| Formula | System | Method | Remark | ¹⁷O quadrupolar coupling constant C_Q [MHz] |
|---|---|---|---|---|
| low-density a-InGaZnO₄ (ρ = 5.53 g/cm³) | O atom (bonded to 1 In, 1 Ga and 2 Zn; 3.28 Å from the defect) at an O vacancy holding one H (charge -1; as H on metal; the missing O was bonded to 2 In and 1 Zn; nearest metals Zn at 1.7 Å, In at 1.7 Å, In at 2.3 Å, Zn at 3.2 Å and In at 3.3 Å) | HSE06 on r²SCAN geometries | such values missed their lab check; a learned potential made the glass; metals trap two of the electrons, and in HSE06 such forms are almost never as stable as charge +1 | 2.45 |